With RPBE, we obtain for the Rh monomer at an A step (square microfacet) on Ru(0001) an E_step − E_terrace (adatom at the lower step edge) of -0.936 eV.